Computed values

1. Cu0.533Ag1.467ZnSnS4 (space group I-42m, tetragonal), random-alloy phase: r2SCAN mixing energy 8.2 meV atom⁻¹, solid-solution interaction parameter W 0.168 eV per shared site, crystallographic density D_x 4.75 g/cm³, volume in excess of the Vegard's law prediction -0.1 %
2. PtS0.229Se1.771 (space group P-3m1, trigonal), random-alloy phase: r²SCAN+rVV10 mixing energy 3.1 meV atom⁻¹, solid-solution interaction parameter W 0.046 eV per shared site, crystallographic density D_x 9.02 g/cm³, volume in excess of the Vegard's law prediction 0.7 %
3. CaMo0.25V0.75O3 (space group Pnma, orthorhombic), random-alloy phase: r²SCAN+U mixing energy -1.8 meV atom⁻¹, solid-solution interaction parameter W -0.047 eV per shared site, net spin magnetization 0.00 Bohr magnetons per atom, crystallographic density D_x 4.50 g/cm³, volume in excess of the Vegard's law prediction 0.1 %
4. Ge0.255Si0.745 (space group Fd-3m, cubic), random-alloy phase: r2SCAN mixing energy 6.7 meV atom⁻¹, solid-solution interaction parameter W 0.035 eV per shared site, crystallographic density D_x 3.16 g/cm³, volume in excess of the Vegard's law prediction -0.4 %
5. ZrPd0.25Ir0.75Ge (space group Pnma, orthorhombic), random-alloy phase: r2SCAN mixing energy 11.1 meV atom⁻¹, solid-solution interaction parameter W 0.177 eV per shared site, crystallographic density D_x 10.99 g/cm³, volume in excess of the Vegard's law prediction -0.1 %
6. Mn0.25Ru0.75Si (space group P213, cubic), random-alloy phase: r2SCAN mixing energy 0.8 meV atom⁻¹, solid-solution interaction parameter W 0.009 eV per shared site, net spin magnetization 0.34 Bohr magnetons per atom, crystallographic density D_x 7.60 g/cm³, volume in excess of the Vegard's law prediction 1.1 %
7. Ni0.125Pb0.875S (space group Fm-3m, cubic), random-alloy phase: r²SCAN+rVV10 mixing energy 68.5 meV atom⁻¹, solid-solution interaction parameter W 1.252 eV per shared site, net spin magnetization 0.00 Bohr magnetons per atom, crystallographic density D_x 7.21 g/cm³, volume in excess of the Vegard's law prediction 4.2 %
8. MgS0.889Se0.111 (space group F-43m, cubic), random-alloy phase: r²SCAN+rVV10 mixing energy 2.2 meV atom⁻¹, solid-solution interaction parameter W 0.045 eV per shared site, crystallographic density D_x 2.23 g/cm³, volume in excess of the Vegard's law prediction 0.0 %